DFT results

formula  space group  case  theory  remark  highest-frequency Γ mode without LO–TO splitting [cm-1]
Tl3Na6SbAs2O12  I222  -  SevenNet-0 (machine-learned potential)  without LO-TO splitting  754
intermetallic Ti2Nb4Ni9  C2/m  -  MACE-MPA-0 (machine-learned potential)  without LO-TO splitting  236
Pb5Mg2S5Se2  R3m  -  PET-OMAD-S (machine-learned potential)  without LO-TO splitting  293
calcium magnesium cobalt silicide (CaMgCo2Si2)  P-3m1  -  PET-OMat-S (machine-learned potential)  without LO-TO splitting  386
indium gallium aluminum antimonide (InGa3Al3Sb7)  R3m  -  PET-OMat-S+D3(BJ) (machine-learned potential)  without LO-TO splitting  328
TaRuFeAl  F-43m  -  N12  without LO-TO splitting  372
mercury zinc sulfide (Hg3Zn2S5)  R3m  -  MACE-MPA-0+D3(BJ) (machine-learned potential)  without LO-TO splitting  320
In2Al6As7P  P3m1  -  PET-OMat-S (machine-learned potential)  without LO-TO splitting  418
titanium zirconium tungsten carbide (TiZrW2C4)  P2/m  -  PET-OMAD-S (machine-learned potential)  without LO-TO splitting  747
rubidium gold fluoride (RbAuF6)  R-3m  -  GGA-PBEsol  without LO-TO splitting  621
cesium rubidium rhodium antimonide (CsRb3Rh2Sb4)  Amm2  -  MACE-MPA-0 (machine-learned potential)  without LO-TO splitting  216
uranium cobalt germanide (UCo2Ge2)  I4/mmm  +2.4% (001) biaxial strain, out-of-plane dimension fixed  GGA-PBEsol  without LO-TO splitting  282
AgLaKFrCl6  F-43m  -  GGA-PBEsol  without LO-TO splitting  291
manganese nickel sulfide (MnNiS2)  R-3m  -  PET-OMat-S (machine-learned potential)  without LO-TO splitting  442
MgPbSe2  I-42d  -  PET-OMAD-S (machine-learned potential)  without LO-TO splitting  260
Ti2N2O  P-3m1  -  MACE-MPA-0 (machine-learned potential)  without LO-TO splitting  598
MgCd3S2Te2  Pmm2  -  r²SCAN  without LO-TO splitting  315
intermetallic PtCu5Co4  P3m1  -  EAM (force field)  without LO-TO splitting  302
intermetallic Nb4Ta3Mo2  P-3m1  -  GGA-PBEsol  without LO-TO splitting  220
argyrodite Li6PSe5Cl  -  -  GGA-PBEsol  without LO-TO splitting  500
Pt5Ni7  Cm  -  EAM (force field)  without LO-TO splitting  272
PbMgSeTe  Pmm2  -  GGA-PBEsol  without LO-TO splitting  223
chromium iron nitride (Cr2FeN)  P63/mmc  -  GGA-PBEsol  without LO-TO splitting  661
intermetallic Pt3Pd7  Amm2  -  PET-OMat-S (machine-learned potential)  without LO-TO splitting  205
indium gallium antimonide (In3GaSb4)  R-3m  -  MACE-MPA-0 (machine-learned potential)  without LO-TO splitting  107
intermetallic V3Cu  Pm-3m  -  PET-OMAD-S (machine-learned potential)  without LO-TO splitting  298
magnesium mercury telluride (MgHg2Te3)  P-3m1  -  PET-OMAD-S (machine-learned potential)  without LO-TO splitting  187
intermetallic Au5Cu3  P4/mmm  -  HSE  without LO-TO splitting  187
Cu3AsSe4  P-43m  -  vdW-DF-C09  without LO-TO splitting  226
intermetallic CaLaAg  I4mm  -  GGA-PBEsol  without LO-TO splitting  155
intermetallic TiPt2Al  P4/mmm  biaxial ε_∥ = -3%, (001) plane  vdW-DF3-opt2  without LO-TO splitting  352
C7H7Cl2CuN7  P-1  at 3 GPa  CHGNet 0.3.0+D3(BJ) (machine-learned potential)  without LO-TO splitting  3011